Computed values

We ran DFT (PBE) on MnCuInAl [P4mm, tetragonal] and found that its lattice constant a is 2.976 angstrom, its cell length c is 6.896 angstrom, its crystallographic density Dx is 7.077 g/cm^3, its average nearest-neighbor distance ⟨dNN⟩ is 2.652 angstrom and its shortest nearest-neighbor distance is 2.578 angstrom. We ran DFT (PBEsol) on Co2Pd [P-3m1, trigonal] ((0001) biaxial strain ε = -1% (a {111} plane of the underlying cubic structure)) and found that its maximum local spin moment is 1.738 Bohr magnetons. We ran DFT (r2SCAN) on a Vac_N⁰ center (next to 3 Ta and 3 W) in TiTaWN3 [P3m1, trigonal] (periodic cell with 24 atoms) and found that its D(E) averaged from about 0.4 eV below to about 0.4 eV above EF is 0.456 states/eV per atom. We ran DFT (PBE) on Pb5SnS4Se2 [P-1] and found that its lattice constant a is 4.282 angstrom, its b-axis length is 7.414 angstrom and its cell length c is 11.32 angstrom. We ran MACE-MPA-0 (machine-learned potential) on Mg2PtAg [P4/mmm, tetragonal] and found that its B0 is 78 GPa. When the (010) surface of Ge2BiSbTe5 [Cm] (6.1 Å film) is calculated with SevenNet-l3i5 (machine-learned potential), the surface formation energy is 0.06 J/m^2. We ran DFT (PBEsol) on the diamond-cubic Ge (111) surface [Fd-3m, cubic] (H-passivated thin film, t = 9.9 Å) and found that its surface energy referenced to the bulk and molecular H2 is 0.311 J/m^2. When Ta2Se5 [C2/m, monoclinic] is calculated with DFT-LDA, the D(E) averaged from about 0.4 eV below to about 0.4 eV above EF is 0.435 states/eV per atom. We ran DFT-LDA on an In_Sn center in ζ′-Au5Sn (1 in every 4 substituted) (remark: doubtful) and found that its D(E) averaged from about 0.4 eV below to about 0.4 eV above EF is 0.300 states/eV per atom. When the tetragonal ZrO2 (100) surface (7.2 Å slab) is calculated with LAK, the conduction band minimum below the vacuum level is 2.14 eV. Experiment gives ZrO2 (phase not stated) an electron affinity of 2.4 eV. When Sr4BiSb [I4mm, tetragonal] is calculated with DFT-LDA, the highest zone-center phonon frequency of the computed cell is 141.2 cm-1. We ran DFT (PBE) on K2BiSbO6 [R3, rhombohedral] (remark: doubtful) and found that its mh* (harmonic average over directions) is 6.258 mₑ. We ran PBE+D3(BJ) on ordered Si0.5Ge0.5O2 [C2221, orthorhombic] and found that its atomic volume is 13.8 A^3/atom. We ran DFT-LDA on the δ-TaNi3 (100) surface (4.3 Å slab) (remark: doubtful) and found that its D(E) averaged from about 0.2 eV below to about 0.2 eV above EF is 0.766 states/eV per atom. When HfZr4C2N3 [Cm, monoclinic] is calculated with DFT (PBEsol), the lattice constant a is 5.632 angstrom, the b-axis length is 3.248 angstrom and the cell length c is 13.36 angstrom. When a neutral Sn vacancy in MgCuSn [F-43m] (24-atom cell, from the pure elements) is calculated with DFT (PBE) (remark: doubtful), the defect formation enthalpy ΔHf is 2.06 eV.